Sn2SrTe3 in Immm, no. 71; r²SCAN+rVV10 (remark: has imaginary modes; without LO-TO splitting); highest-frequency Γ mode without LO–TO splitting 160 1/cm